Crystal  Space group  Case  Method  Remark  Result
amorphous SiO2 with 4.1 OH per nm², carrying the product of O-H* + Ru(dmpd)2 → O-Ru(dmpd)* + Hdmpd  -  reaction Ru(dmpd)* + H2 → RuH(dmpd)* + H* (with that H on an atom that held the fragment), 1.45 nm² cell  ωB97M-V//r2SCAN+rVV10  not checked against measurements; one patch of a glass that a learned potential made; the precursor's own reaction is doubtful; the slab has a lower form  activation energy Ea referenced to the adsorbed state 0.74 eV; ΔETS (vs. separated reactants) 0.13 eV; energy of the adsorbed products relative to the separated reactants -0.25 eV
splitting of Ti(NH)F* into TiF* + NH* on the mixed nitrogen/titanium-terminated TiN(100) surface  -  -  r2SCAN+rVV10//rev-vdW-DF2  this method puts whole depositions too far uphill  energy of reaction with all species adsorbed separately 2.54 eV
the reaction Mo(NH)I3* → MoI3* + NH* on Mo/N-terminated β-Mo2N(001)  -  -  RPBE//rev-vdW-DF2  the program warned about an electronic state; only an estimate, as no saddle converged  transition-state energy relative to the adsorbed reactant 1.28 eV
(111)-oriented CoSi2 with a bare surface ending in the atomic planes Si, Co, Si  -  F atom (bonded to Si of the surface; one of 3 alike) of reacted SF6 (split into F3S (on Co) and 3 × F (on Si)), at a coverage of 0.91/nm²  PBEsol ΔSCF on r2SCAN+rVV10 geometries  not checked against measurements; other products may be lower  F 1s BE shift (after adding the work function of the surface without adsorbates, reference: F attached to S in SF6 vapor) -4.81 eV
sinoite (disilicon dinitride oxide)  -  P substitutional on Si, charge -2, spin 1/2, about C1 symmetry, nucleus: Si with 1 O at 1.62 Å and 3 N at 1.71 to 1.72 Å, 2.73 Å from the atom with the most spin  DD-PBE0 on HSE06 geometries  this charge is never the stable one; the isotropic part lacks core polarization  isotropic hyperfine constant a(²⁹Si) -23.1 MHz; A_dip(²⁹Si) (A∥ = A_iso + 2A_dip) -1.71 MHz
amorphous InGaZnO4 with 6.9×10¹⁴ OH/cm²  -  reaction O-H* + O-MoO2Cl* → (O)2MoO2* + HCl (later ligand exchange; following O-H* + MoO2Cl2 → O-MoO2Cl* + HCl; the grafted Mo is bonded to one O and one OH of the surface), 1.16 nm² slab cell  HSE06-D3(BJ)//r2SCAN+rVV10  not checked against measurements; one patch of a glass that a learned potential made  reaction energy to the separated products 0.95 eV; pre-desorption reaction energy (to adsorbed products) 0.46 eV; desorption energy E_des (gaseous product) 0.49 eV
amorphous In-Ga-Zn oxide (In:Ga:Zn = 5:1:6)  -  In atom (bonded to 5 O; 2.78 Å from the defect) at interstitial H (charge +1; as a hydroxyl; nearest metals Zn at 2.2 Å, Zn at 2.3 Å, Zn at 2.4 Å, In at 2.8 Å and In at 2.9 Å)  DFT-r2SCAN  not checked against measurements; a learned potential made the glass; without the cell's charged background, about 0.2 eV higher per unit of positive charge; with the core hole its sign may differ  initial-state chemical shift of the In 1s binding energy from its mean in the defect-free film 0.32 eV; initial-state chemical shift of the In 1s XPS binding energy from the same atom's defect-free value 0.10 eV
Hf0.5Zr0.5O2:Be (3.12 cat%) in the monoclinic P21/c phase with compensating V_O on 1.56% of sites  -  epitaxially strained to the (111) plane of the polar phase at -2% biaxial strain, in its own lowest-energy orientation, single Zr16Hf15BeO63 SQS  r2SCAN+rVV10  the monoclinic phase is strongly distorted  density ρ 7.791 g/cm^3; effective polar vibrational mode frequency 310 cm-1
amorphous HfO2 with 6.7 OH per 100 Å² of surface  -  tetrakis(dimethylamido)hafnium adsorbed on a full inhibitor layer of hexanethiol (bound by HexSH + OH* → C6H13S* + H2O; 4.2 per nm²), lateral cell area: 1.19 nm²  transition-state theory on rev-vdW-DF2//r2SCAN+rVV10  not checked against measurements; one patch of a glass that a learned potential made; with estimated vibrations  log10 k_des (k_des in s⁻¹) for desorption of the intact molecule at 150 °C 12.9
tetragonal (P42/nmc) ZrO2 with Sm on 6.25% of the cation sites and compensating vacancies on 1.56% of the O sites  -  stress-free, one quasi-random Zr30Sm2O63 cell  DFT (LDA)  the same calculation in r2SCAN+rVV10 missed its lab check  ΔE vs. Pca2_1 -22.6 meV per formula unit
HF2⁻-induced Si–Si bond breaking in water at Si(OH)-Si underneath the dimer of the H-passivated Si9 cage mimicking Si(100)  -  1 M etchant, 3 more waters treated explicitly, associative channel  LC-ωPBE-D3(BJ)/SMD//B3LYP-D4  this method missed its lab check; the change with temperature is unreliable  log₁₀(k_TST/s⁻¹) per bond (80 °C, [etchant] = 1 M) -0.8
rhombohedral YOF  R-3m  interstitial Zn, in the growth that favours it most, with chemical potentials relative to the elements of 0 eV for Zn  r2SCAN with HSE06 band edges  a lower state may be missing; not checked against measurements  defect formation energy of the +2 charge state for EF at the valence band edge -3.66 eV; defect formation energy of the +1 charge state for EF at the valence band edge 1.18 eV; defect formation energy of the 0 charge state for EF at the valence band edge 5.35 eV; formation energy ΔEf with the Fermi level at the center of the bandgap 2.98 eV
CsCl-type NiAl(110)–B–CsCl-type NiAl(110) junction with 6.9 B atoms per nm²  -  stacking from bottom to top, close-packed rows parallel  DFT-r2SCAN  an idealized interface; a lower structure may exist  mean Bader partial charge of B in the interlayer -0.66 e; minimum B-Al internuclear distance 2.28 angstrom; minimum B-Ni internuclear distance 1.96 angstrom
amorphous Si36N22C28H54 (SiCN:H, [H] = 39 at.%)  -  reaction Si-H + H2O → Si-OH + H2 of one molecule with one Si-H bond, for a representative 1.49 Å bond between the Si under attack (bound to 1 H, 1 N, 2 C) and the leaving-group H (bound to 1 Si)  PBE0-D3(BJ) on r2SCAN+rVV10 geometries  barely checked against measurements; the glass is a bond-switching model; probably about 0.2 eV too low, to judge by coupled cluster on molecules  ΔE‡ (relative to the separated gas molecule and glass) 1.55 eV; activation energy relative to the molecule's lowest-energy state next to the bond 2.19 eV
clean Mo(110) surface  -  reaction [C6H17N2Si]* + Mo(NtBu)2(NMe2)2 → NMe2* + [C6H17N2Si]Mo(NtBu)2(NMe2)* (Mo(NtBu)2(NMe2)2 = bis(tert-butylimido)bis(dimethylamido)molybdenum) at a full inhibitor layer of bis(dimethylamino)dimethylsilane (bound by SiMe2(NMe2)2 → SiC6H17N2* + ½ H2; 2.0 per nm²), lateral cell area: 1.54 nm²  optB88-vdW//r2SCAN+rVV10  not checked against measurements  energy of the adsorbed products relative to the separated reactants 0.75 eV
a-SrTiO3  -  reaction Sr-O + H2O → Sr-OH + H-O of one molecule with one Sr-O bond, lowest obtained in a survey of bonds of the same type  r2SCAN on r2SCAN+rVV10 geometries  barely checked against measurements; a learned potential made the glass; probably about 0.2 eV too low, to judge by coupled cluster on molecules; the search is unsure in glasses with a metal; the attacked bond doesn't fully break  ΔE‡ (relative to the separated gas molecule and glass) -0.85 eV